First-principles data

Crystal; Symmetry; System; Functional; Remark; Result
Ni₅Pt₃ intermetallic; Cmmm, orthorhombic; (110)-oriented surface, terminated by a half layer of Ni, with NiPt beneath; r2SCAN meta-GGA; -; outward displacement of the outermost Ni atoms relative to the slab centre -0.19 Å
monoclinic zirconia; -; C–Nb complex (C_O–Nb_Zr); PBE0; -; "ε(+3/-1) − E_v 3.10 eV; ε(-1/-2) − E_v 5.19 eV"
cinnabar (mercury sulfide); P3₂21, trigonal; P-for-S substitution (P_S), at the defect's most favorable μ limit; r2SCAN+rVV10 with HSE06 band edges; -; defect formation energy with E_F halfway between the VBM and CBM 0.87 eV
skutterudite iridium triarsenide; -; Se-for-As substitution (Se_As), at the defect's most favorable μ limit; r2SCAN with HSE06 band edges; further charges may be stable; "E_form at the VBM (q = +1) 0.75 eV; E_form at the VBM (q = 0) 0.89 eV; E_form at the VBM (q = -1) 1.00 eV"
Fe₅Co₆Al intermetallic; Immm, orthorhombic; (100)-oriented surface, Fe₅Co₆Al-terminated, with Fe₅Co₆Al beneath; r2SCAN meta-GGA; -; workfunction 4.9 eV
MgCN₂ (magnesium cyanamide); P6₃/mmc, hexagonal; Si-for-N substitution (Si_N); r2SCAN with HSE06 band edges; further charges may be stable; "N_unpaired (q = +3) 0.00; N_unpaired (q = +1) 0.00; N_unpaired (q = 0) 1; N_unpaired (q = -1) 0.00"
C₆H₅K₂NaO₇ (sodium dipotassium citrate); P-1, triclinic; C vacancy (V_C), Wyckoff 2i, x = 0.33, y = 0.95, z = 0.78, at equilibrium with the decomposition phases; r2SCAN+rVV10 with HSE06 band edges; further charges may be stable; E_form at the VBM (q = 0) 0.85 eV
Na3BP2; P21/c; C on P's site, site 4e at 0.45 0.06 0.73; r2SCAN with HSE06 band edges; further charges may be stable; emission linewidth at 300 K for electron capture by the 0 charge state 0.41 eV